Simulation summary

compound; symmetry; system; functional; remark; result
barium diazenide; No. 139; -; rVV10; -; "density of states within about 0.2 eV of the Fermi energy 0.605 states/eV per atom; mean Fermi velocity ⟨vF⟩ 5.085 10⁵ m/s; free-carrier plasma energy averaged over all directions 4.933 eV; ħω_p,ab 4.155 eV; c-axis Drude plasma frequency 6.202 eV; mean ρ0 × λ over crystal directions 11.27 10⁻¹⁶ Ω m²"
Z phase (NbCrN); -; +1% strain applied along the [001] axis; DFT-PBEsol; -; "density of states within about 0.2 eV of the Fermi energy 0.368 states/eV per atom; E_strain 1.575 meV/atom; σ (uniaxial, tension positive) 4.725 GPa"
Ti₂Mo₂Cu; No. 139; -; rSCAN; -; density of states within about 0.2 eV of the Fermi energy 0.951 states/eV per atom
Y₂PdTe; No. 166; -; DFT-PBEsol; -; "density of states within about 0.2 eV of the Fermi energy 0.632 states/eV per atom; mean Fermi velocity ⟨vF⟩ 3.325 10⁵ m/s; G_VRH 27.84 GPa; Young's modulus (Voigt–Reuss–Hill average) 73.61 GPa; elastic modulus C11 104.3 GPa; elastic modulus C12 40.28 GPa"
Pt₃Ag₂Cu; No. 164; +2% strain applied along the [112̄0] axis; HSE12s; -; "density of states within about 0.2 eV of the Fermi energy 0.310 states/eV per atom; E_strain 3.881 meV/atom; σ (uniaxial, tension positive) 4.155 GPa"
AgInSn; I4mm; -; r²SCAN+SOC; doubtful; "density of states within about 0.2 eV of the Fermi energy 0.465 states/eV per atom; mean Fermi velocity ⟨vF⟩ 10.20 10⁵ m/s"
Pd4Se; P-421c; -1% biaxial strain in the (001) plane; DFT-PBEsol; -; "density of states within about 0.2 eV of the Fermi energy 0.449 states/eV per atom; E_strain 1.468 meV/atom; average in-plane stress (tensile positive) -1.476 GPa"
Zr₂Au; No. 140; -; r²SCAN+SOC; -; density of states within about 0.2 eV of the Fermi energy 1.104 states/eV per atom
Ga₂Al₃N₃P₂; No. 160; under 7.5 GPa; DFT-PBEsol; -; density of states within about 0.2 eV of the Fermi energy 0.114 states/eV per atom
Pd₅In; No. 123; -; OFR2; -; density of states within about 0.2 eV of the Fermi energy 0.935 states/eV per atom
Ba₂As; No. 139; (100) in-plane biaxial strain of +3%; DFT-PBEsol; -; "density of states within about 0.2 eV of the Fermi energy 0.633 states/eV per atom; E_strain 14.88 meV/atom; average in-plane stress (tensile positive) 2.083 GPa"
ScTaC₂; No. 166; at the lattice parameters of YTaC₂; DFT (LDA); -; "density of states within about 0.2 eV of the Fermi energy 0.159 states/eV per atom; mean Fermi velocity ⟨vF⟩ 5.968 10⁵ m/s"
Ti₅Te; No. 12; at the lattice parameters of Zr₅Te; rev-vdW-DF2; -; density of states within about 0.2 eV of the Fermi energy 1.553 states/eV per atom
titanium(IV) telluride; No. 186; (0001)-plane biaxial strain: +4.5%, cell clamped out of plane; HSE06+D3(BJ); -; "density of states within about 0.2 eV of the Fermi energy 0.332 states/eV per atom; E_strain 30.52 meV/atom; average in-plane stress (tensile positive) 4.272 GPa"
Zr₂As; No. 189; -; optB88-vdW; -; density of states within about 0.2 eV of the Fermi energy 0.886 states/eV per atom
Ti4PtLi; P4/mmm; -2.4% biaxial strain in the (110) plane; DFT-PBEsol; -; "density of states within about 0.2 eV of the Fermi energy 0.560 states/eV per atom; E_strain 8.649 meV/atom; average in-plane stress (tensile positive) -3.714 GPa"